Computed values

compound & space group & case & method & remark & result & experimental value \\
\hline
tetragonal Ag₂AlGaS₄ & I4̄ & - & DFT-PBE & - & directional harmonic mean hole mass ⟨1/mh*⟩⁻¹ 0.592 mₑ; Voigt–Reuss–Hill shear modulus 21.05 GPa; polycrystalline Young's modulus (Hill) 56.77 GPa; elastic stiffness coefficient c11 83.06 GPa; elastic stiffness coefficient c12 53.36 GPa & - \\
beta-gallium mononitride & - & - & vdW-DF-cx & - & calculated band gap 1.65 eV & band gap 3.27 eV (zinc-blende, approximate value) \\
Ti2NbMoN4 & P3m1 & +1% uniaxial strain along [1-100], other dimensions held & TPSS & - & DOS near EF (about ±0.2 eV) 0.654 states/eV per atom & - \\
orthorhombic Zn₂AgBiO₄ & Pmc2₁ & +1.5% (001) biaxial strain & PET-OMAD-S (machine-learned potential) & - & strain-induced change in total energy 3.306 meV per atom; mean biaxial stress (tension positive) 2.540 GPa & - \\
rhombohedral Ru₂RhNiAl₄ & R3̄m & [0001] axis strained uniaxially by -1% & DFT-PBE & - & mean lateral strain ε_lat 0.247 % & - \\
tetragonal Y₂CrB₂ & P4₂/mnm & - & DFT-PBE & - & enthalpy of formation -0.04 eV/atom & - \\
rutile TiO2 & P42/mnm & -0.8% uniaxial strain along [001] & DFT-PBE & doubtful & electron effective mass m* 0.85 mₑ & unstrained TiO2 (anatase, I41/amd): electron mass 1 m_e (smallest effective mass, slightly oxygen-deficient) \\
trigonal CoPtCu & P3m1 & - & SCAN & - & magnetization M 0.71 μB per atom & - \\
orthorhombic Zr₃NbN₄ & Imma & - & MACE-MPA-0 (machine-learned potential) & - & enthalpy of formation -1.55 eV/atom & - \\
orthorhombic ScB₆N₇ & Fmm2 & - & DFT (LDA) & - & electron effective mass m* 0.67 mₑ & - \\
Al₂SeS & - & 2D slab & DFT-PBEsol & - & valence band maximum below the vacuum level 5.99 eV & - \\
tetragonal Sr₂CeWS₆ & P4/mmm & at 4 gigapascals & DFT-PBEsol & - & relative volume variation -4.882 % & - \\
L11 CuNi & - & - & rVV10 & - & avg. Fermi velocity vF 3.523 10⁵ m/s; maximum atom-resolved spin moment 0.000 Bohr magnetons & - \\
tetragonal lead zirconate titanate 50/50 & P4mm & -1.2% (110) biaxial strain & DFT-PBEsol & - & cell length a 5.621 angstrom; lattice constant c 4.220 angstrom; mass per unit volume 8.091 g/cm³; mean nearest-neighbour distance 2.033 angstrom; distance from zirconium to the closest atom in its first coordination shell 1.979 angstrom; maximum first-shell bond length around zirconium 2.242 angstrom & - \\
Ba2ZrTiO6 & P4/mmm & -0.75% biaxial strain in the (001) plane & rigid-ion Morse (force field) & - & strain-induced change in total energy 1.673 meV per atom; mean biaxial stress (tension positive) -2.637 GPa & - \\
hexagonal ReSTe & P6̄m2 & - & PBE+D3(BJ) & - & lowest q = 0 optical phonon frequency ν_opt (minus sign if imaginary) 29.53 cm-1 & - \\